HSE06 run on substitutional Al on an In site with added H near the amorphous HfO2/amorphous In2O3 interface, a-In2O3 side of interface 1, d = 3.0 Å (remark: one site in one model; its depth differs with its charge; not checked against measurements) finished: H binding energy relative to interstitial H 4.9 Å into a-In2O3, positive if bound, E_F at the VBM of a-In2O3 = -0.21 eV, hydrogen binding energy with respect to interstitial H 4.9 Å into amorphous In2O3 (positive = bound), Fermi level in the middle of the amorphous In2O3 band gap = -0.21 eV